[rev-vdW-DF2] formation of 2 O* from surface-bound O₂ on the (111) facet of Ir with CH₂CHCH₂ already adsorbed at an areal density of 2.9 nm⁻², 1.03 nm² cell (remark: not checked against measurements): ΔE_rxn (species adsorbed separately) = -2.34 eV
[r²SCAN+rVV10//rev-vdW-DF2] reaction RhCl(PF₃)₂* + AlI₃* → Rh(PF₃)₂* + AlClI₃* on the Al/Rh-terminated RhAl(110) surface (remark: this method puts whole depositions too far uphill): ΔE_rxn (species adsorbed separately) = -0.51 eV
[optB88-vdW//rev-vdW-DF2] reaction Ru(acac)* + H* → Ru* + Hacac* on Ru(0001), Hacac: acetylacetone (enol), acac: acetylacetonate (remark: this method puts whole depositions too far uphill): ΔE_rxn (species adsorbed separately) = 0.48 eV
[rev-vdW-DF2] HCOOH(a) → HCO(a) + OH(a) on Rh(111) precovered with 9.9 × 10¹⁴ CO/cm², 1.01 nm² cell (remark: not checked against measurements): ΔE_rxn (species adsorbed separately) = 0.82 eV
[r²SCAN+rVV10] bare TiN(100) surface, reaction pyrrole → NC4H4* + H* (by N-H scission, with the H going to the surface's N), 1.16 nm² cell (remark: not checked against measurements): ΔE_rxn (separated reactants → adsorbed products) = -0.58 eV
[r²SCAN on r²SCAN+rVV10 geometries] SiO₂ in non-crystalline form, reaction Si-O + NH3 → Si-NH2 + H-O of one molecule with one Si-O bond, at one 1.65 Å bond picked for a low transition state and for a low product, with the attacked Si bonded to 4 O, and the leaving O to 2 Si at an angle of 157° to the bond (remark: the same calculation in r2SCAN+rVV10 missed its lab check on reaction energies; a learned potential made the glass): reaction energy ΔE referenced to the isolated molecule and the bare glass, negative if favorable = -0.06 eV
[RPBE//rev-vdW-DF2] the reaction HfCl2* → HfCl* + Cl* on Si-terminated HfSi(210) (axes b < c < a) (remark: this method puts whole depositions too far uphill): ΔE_rxn (species adsorbed separately) = 0.99 eV
[ωB97M-V//r²SCAN+rVV10] β-Si₃N₄(0001) with surface densities of 6.0 NH₂/nm² and 6.0 NH/nm², etch step (*N)2(*NH)Si(NH2) + HI(g) → (*N)2(*NH)SiI + NH3(g) (HI replacing NH2), 1.50 nm² cell (remark: not checked against measurements): ΔE (separated reactants → separated products) = -0.33 eV, reaction energy to the adsorbed products, referenced to the separated reactants, excluding desorption = -0.61 eV, E_des(product) = 0.28 eV